Simulation summary

* dhcp aluminium, initially P63/mmc: DFT (LDA) elastic tensor component C<sub>13</sub> 61.89 GPa, elastic tensor component C<sub>33</sub> 123.4 GPa, elastic tensor component C<sub>44</sub> 26.87 GPa, isotropic Poisson ratio (VRH) 0.338, longitudinal sound velocity v<sub>l</sub> (polycrystalline) 6.633 km s⁻¹, polycrystalline shear wave velocity 3.280 km s⁻¹; vs experimental value: Al (Fm-3m): Poisson's ratio = 0.35 (refined aluminium), longitudinal speed of sound = 6320 m/s (acoustic wave velocities), transverse speed of sound = 3111 m/s, or 3.111 km/s (293 K)